Computed values

Compound, Space group, Theory, Result
Cs2KZrOF5, "I4mm, tetragonal", SevenNet-l3i5+D3(BJ) (machine-learned potential), V/N 21 A^3/atom
TiNbPd4, "C2/m, monoclinic", PBEsol, elastic Debye temperature θD 345.6 K